Simulation summary

The hop of a single Re impurity into an adjacent Ta vacancy in Ta (space group Im-3m) (jump vector (0.5, 0.5, 0.5) in fractional coordinates, jump length 2.86 Å) was studied in DFT-PBEsol (remark: not checked against measurements), where its energy barrier equals 1.37 eV.
Within LAK ΔSCF on r2SCAN geometries, a Zn atom (neighbours O at 1.85, 1.89 and 1.92 Å; nearest metal Zn at 2.77 Å; 2.44 Å from the defect) at an O vacancy (charge +2; the missing O was bonded to 1 In and 3 Zn; nearest metals Zn at 2.4 Å, Zn at 2.4 Å, Zn at 2.4 Å, In at 2.6 Å and Zn at 3.1 Å) in a-InGaZnO (In:Ga:Zn = 1:1:4) (remark: not checked against measurements; a learned potential made the glass; includes a lasting rearrangement of the glass; without the cell's charged background, about 0.2 eV higher per unit of positive charge) is found to have a core-level Zn 2p binding-energy shift (relative to its element's mean in the defect-free film) of 0.61 eV.
Within r2SCAN + SOC + Boltzmann transport with a constant mean free path, GaPd$_2$Y (space group Pnma) (DFT structure at the r2SCAN level, a axis longest and c shortest) (remark: the same calculation in r2SCAN missed its lab check) is found to have an apparent carrier density from the size of the mean Hall coefficient at 295 K of 2.02 ×10²² cm⁻³ and a Hall mobility at 295 K per nm of mean free path of 1.83 cm²/(V s).
Al at the (11-22)[1-100] symmetric tilt grain boundary of hcp Ru (solute at the Ru site with the most free volume, 1 atom per 0.95 nm²) was studied in DFT-r2SCAN (remark: this method missed its lab check), where its segregation energy from a substitutional site in bulk Ru (negative if bound) equals -0.31 eV.
The reaction F* + HfCl4 → Cl* + HfFCl3 on amorphous Si$_3$N$_4$ functionalized with fluorine at 4.3 atoms/nm² and NH at 4.3 groups/nm² (1.16 nm² supercell, gas pressure 10 Pa) was studied in transition-state theory on ωB97M-V//r2SCAN+rVV10 (remark: r2SCAN+rVV10 missed its lab check on sticking probabilities; its edge-sharing tetrahedra may be unusually reactive; one patch of a glass that a learned potential made; the slab has a lower form), where its log10 of the rate constant of the reaction from the adsorbed state in s⁻¹ (250 °C) equals 1.9.
The Ca$_{Ga}$–P$_{N}$ complex in wurtzite GaN (charge +1, C1 symmetry, local vibrational mode: the highest of 3, in a phonon gap) was studied in DFT-r2SCAN (remark: its lab check passed, but had no case like this), where its isotope shift of the harmonic wavenumber (¹⁵N in place of ¹⁴N at an N 1.82 Å from the defect's P) equals -3.7 cm-1.
Re substituting for Al at the unstable stacking fault for 1/6[11-2] slip on (111) in Al (space group Fm-3m) was studied in DFT-r2SCAN, where its distance from Re to its nearest atom (on the site nearest the fault plane) equals 2.712 Å, its distance from Re to its nearest atom (far from the fault) equals 2.743 Å and its relaxation volume (far from the fault) equals -6.0 Å³.
Within rev-vdW-DF2//r2SCAN+rVV10, the surface obtained from fluorinated wurtzite ZnO(0001) (bridging F density 5.6 nm⁻²) by substituting 2 F per O at a density of 5.5 O nm⁻² (surface area of 1.08 nm² per cell) (remark: the polar slab has an unscreened field) is found to have a shift of the vacuum level from the unmodified surface (against the potential deep in the slab) of 0.88 eV.
Within DFT-r2SCAN, polar orthorhombic (Pca21) ZrO2 with Ti on 6.25% of the cation sites ((111) film at -2% biaxial strain, one quasi-random Zr30Ti2O64 cell, single domain, axis 1 the long one and 3 along the polarization as counted from fluorite) (remark: not checked against measurements) is found to have an elastic constant C44 of 86 GPa, an elastic constant C55 of 89 GPa and an elastic constant C66 of 128 GPa.
Within r2SCAN+rVV10, Al$_{0.83}$Sc$_{0.17}$N in the flat-layer P6_3/mmc-type hexagonal structure (planarity imposed), 50% of cation sites occupied by Ga (zero pressure, one Ga$_{24}$Al$_{16}$Sc$_8$N$_{48}$ SQS) is found to have a lattice constant a of 3.372 Å and a lattice constant c of 4.443 Å.
Slip by [010] on (001) in In (space group I4/mmm) was studied in LDA on r2SCAN geometries (remark: not checked against measurements), where its unstable stacking fault energy (relaxed only along the normal) equals 44.5 mJ/m².
wurtzite ZnO with 58.3% Mg on the cation sublattice (zero pressure, one Mg$_{28}$Zn$_{20}$O$_{48}$ SQS) was studied in r2SCAN+rVV10 (remark: not checked against measurements), where its lattice constant a equals 3.252 Å and its lattice constant c equals 5.118 Å.